Simulation summary

gaseous YF⁻, doublet, anion of: yttrium monofluoride by ωB97X-D3(BJ) (remark: more diffuse functions might bind the anion more) → Y–F separation 1.992 Å
gaseous YF, name: yttrium monofluoride by ωB97X-D3(BJ) → Y–F separation 1.942 Å
gaseous YF2, name: yttrium difluoride by ωB97X-D3(BJ) → yttrium–fluorine distance (centre to ligand) 1.978 Å, ∠F–Y–F 117 degrees